Calculated properties

According to r2SCAN+rVV10 with HSE06 band edges, the Nb_Sn defect in 4H-stannic sulfide (P63mc) has a number of unpaired electrons (q = -1) of 2.